DFT results

Formula & Symmetry & Functional & Result \\
\hline
Zn2GdCeAs2O2 & P4mm, no. 99 & DFT (r2SCAN) & spin splitting between the valence band edges 0.86 eV; spin splitting between the conduction band edges 0.17 eV \\
Mn6SrGe6 & Cmmm, no. 65 & DFT (r2SCAN) & cell volume per atom 16.9 Å^3/atom \\